Calculated properties

Formula; Case; Functional; Remark; Segregation energy from the seventh atomic layer to the third atomic layer (negative if favourable) [eV]; Segregation energy from the seventh atomic layer to the fifth atomic layer (negative if favourable) [eV]
clean mixed-dimer InP(001)-(2×4) surface; neutral O atom on P's site, 2.77 nm² cell; rev-vdW-DF2//r2SCAN+rVV10; r2SCAN+rVV10 missed its lab check; -0.54; -0.23